DFT results

crystal; space group; system; functional; remark; mean in-plane stress, positive in tension [GPa]
rhombohedral AlGaO3; R-3; (10-10)-plane biaxial strain: +2.4%, cell clamped out of plane; PBE; -; 10.77
monoclinic Sn3Pb3S5Se; Cm; biaxially strained by -3% in the (001) plane; PBEsol; -; -2.623
LiNiO2; P4/mmm; +0.75% biaxial strain in the (110) plane; PBE; doubtful; 2.370
monoclinic Ge3Si3N8; C2; biaxially strained by -2% in the (100) plane; PBEsol; -; -5.710
CuO; P42/mmc; -1.5% biaxial strain in the (001) plane; PBE; doubtful; -3.242
rhombohedral IGZO (InGaZnO4); R3m; (0001)-plane biaxial strain: +2%, cell clamped out of plane; PBEsol; -; 7.025
hexagonal SbIn2Bi3; P-6m2; (10-10)-plane biaxial strain: +3%, cell clamped out of plane; PBE; -; 2.215
monoclinic SiGe; Cc; (010)-plane biaxial strain: -3%, cell clamped out of plane; PBEsol; -; -6.895
fluorite-type CuAl2; -; biaxially strained by -2% in the (001) plane; PBEsol; doubtful; -3.937
In2GeSiO7; Cm; +2% biaxial strain in the (001) plane, other dimensions held; PBEsol; -; 5.558
Ca3Hf3Cd2C2; P-4m2; -3% biaxial strain in the (001) plane; r2SCAN; -; -5.384
In4NAs3; Pmm2; +2% biaxial strain in the (010) plane; LDA; -; 2.481